TaNbV2C2 (tantalum niobium vanadium carbide) (space group No. 156) | PBEsol | resistivity times mean free path, ρλ (in the basal plane): 26.71 10⁻¹⁶ Ω m² | resistivity times mean free path, ρλ (along c): 26.25 10⁻¹⁶ Ω m² | Poisson's ratio (Hill average): 0.332 | longitudinal speed of sound in a polycrystal: 6.310 km/s | transverse speed of sound in a polycrystal: 3.164 km/s | elastic Debye temperature: 458.9 K
In5As3SO2 (space group No. 25), -0.8% [100] uniaxial strain | r²SCAN | lowest optical phonon at the zone centre (negative if imaginary): -25.85 cm⁻¹
CdSnAs2 (space group P-4m2), +1.2% biaxial strain in the (001) plane | r²SCAN | strain normal to the (001) plane: -1.342 %
LaAuSe2 (lanthanum gold selenide) (space group No. 12), lattice fixed to that of LaAuS2 | GW (G0W0@r²SCAN) | calculated band gap: 2.0 eV
LaAuZnSb2 (lanthanum gold zinc antimonide) (space group No. 156) | HSE06 | lowest optical phonon at the zone centre (negative if imaginary): 55.93 cm⁻¹
A-type Y2O3 (space group P-3m1) | LDA | static permittivity: 18 [observed: Y2O3 (Ia-3): static permittivity = 15 (approximate value)]
HgGeS (space group No. 156) | LDA (remark: doubtful: it relaxed to a cell whose proportions differ from the given one's by over 8%) | density of states within about 0.2 eV of the Fermi level: 0.241 states/eV per atom | mean Fermi velocity: 7.997 10⁵ m/s
LaYMo2N6 (lanthanum yttrium molybdenum nitride) (space group No. 38), biaxially strained by -0.75% in the (010) plane | PBEsol | energy relative to the unstrained cell: 1.034 meV/atom | mean in-plane stress, positive in tension: -1.569 GPa
AlGaNP (space group No. 156), P = 3 GPa | HSE06 | volume: 15 Å³ per atom
A15 AuNb3, biaxially strained by +0.5% in the (110) plane | PET-MAD-S 1.6 (machine-learned potential) | lowest optical phonon at the zone centre (negative if imaginary): 44.02 cm⁻¹
intermetallic RuMn (space group No. 166) | r²SCAN (remark: not the ground state; doubtful) | lowest optical phonon at the zone centre (negative if imaginary): -93.31 cm⁻¹
PtPdTe3S (space group P3m1) | PBEsol+DMFT | largest lasting moment of a d shell in the paramagnet: 0.059 μB | largest instantaneous moment of a d shell: 0.891 μB | mass enhancement of the quasiparticles: 1.026
NaLi2As (space group R3m), on the lattice of NaLi2P | r²SCAN | mean distance to the nearest neighbour: 2.555 Å | mean distance from the As site to its 10 nearest neighbours: 2.749 Å
TaTiHf4Si4 (tantalum titanium hafnium silicide) (space group No. 83) | PBEsol | elastic constant C33: 237.3 GPa | elastic constant C44: 138.0 GPa | highest zone-centre vibration of the computed cell: 447.9 cm⁻¹ | Poisson's ratio (Hill average): 0.221 | longitudinal speed of sound in a polycrystal: 5.488 km/s | transverse speed of sound in a polycrystal: 3.285 km/s
GaAlSe3 (gallium aluminum selenide) (space group No. 36) | rVV10 | mean electron mass: 0.12 electron masses
CoCuAl (space group I4mm), -3.6% uniaxial strain along [110], other dimensions held | PBEsol | lowest optical phonon at the zone centre (negative if imaginary): 208.9 cm⁻¹